Calculated properties

HSE06 predicts that the point defect Au(Cu) in MgCu₂SbS₄ (space group I4̄2m) (1-in-8 replacement) (remark: doubtful: it includes the strain energy of another functional's geometry) has an energy of substitution of 0.68 eV. OFR2 predicts that the point defect Cd(Ga) in ScZnGaO₄ (space group Imma) (1-in-4 replacement) (remark: doubtful: it includes the strain energy of another functional's geometry) has an energy of substitution of 3.66 eV. r²SCAN gives the point defect Zn(Cu) in MgNi₂Cu₃ (space group C2/m) (1-in-18 replacement) (remark: doubtful: it includes the strain energy of another functional's geometry) an energy of substitution of -0.22 eV. r²SCAN+D3(BJ) predicts that the point defect Mo(Ta) (site 1 of 2) in 6R-TaS₂ (1-in-8 replacement) has an energy of substitution of 1.54 eV. PBEsol predicts that Tl substituting for Si in a sheet of ScSiSe3 (1 in 8) has an energy of substitution of 2.12 eV. r²SCAN+D3(BJ) gives the point defect I(Se) (site 1 of 4) in TiSn₂S₂Se₄ (space group Cm) (1-in-12 replacement) an energy of substitution of -0.30 eV. rVV10 predicts that the point defect Br(Se) (site 2 of 3) in ordered InSe₀.₅S₀.₅ (space group P3m1) (1-in-9 replacement) has an energy of substitution of 0.38 eV. r²SCAN gives C substituting for N (site 1 of 5) in Ga7AlN5P3 (space group Pm) (1 in 10) an energy of substitution of 1.98 eV. OFR2 predicts that C substituting for Se (site 1 of 3) in HfSe3 (space group P21/m) (1 in 24) (remark: doubtful: it includes the strain energy of another functional's geometry) has an energy of substitution of 3.44 eV. r²SCAN predicts that P substituting for N in Ti7GaN2 (space group Fm-3m) (1 in 8) has an energy of substitution of 3.68 eV. r²SCAN+SOC predicts that the point defect P(C) (site 1 of 4) in ordered Hf₂.₅Zr₀.₅C₂N (space group P3m1) (1-in-16 replacement) (remark: doubtful: it includes the strain energy of another functional's geometry) has an energy of substitution of 1.79 eV. TM gives the point defect Ag(Si) in Ti₅Si₃ (space group P6₃/mcm) (1-in-12 replacement) (remark: doubtful: it includes the strain energy of another functional's geometry) an energy of substitution of 3.24 eV. PBEsol gives Cr substituting for Pt in A15 Nb3Pt (space group Pm-3n) (1 in 8) an energy of substitution of 1.48 eV. mBEEF predicts that the point defect Ir(Zr) in AlB2-type ZrB₂ (1-in-8 replacement) (remark: doubtful: it includes the strain energy of another functional's geometry) has an energy of substitution of 4.96 eV. r²SCAN+rVV10 gives the point defect Cr(Nb) in cubic NbC (1-in-16 replacement) (remark: doubtful) an energy of substitution of 1.91 eV. r²SCAN+D3(BJ) predicts that the point defect Rh(Zn) in lithium niobate-type ZnGeO₃ (1-in-8 replacement) has an energy of substitution of 3.95 eV.